Simulation summary

| Crystal | Symmetry | System | Method | Computed energy band gap [eV] |
|---|---|---|---|---|
| Mo3WSe6Te2 | P3m1 | -2% [1-100] uniaxial strain | rev-vdW-DF2 | 0.70 |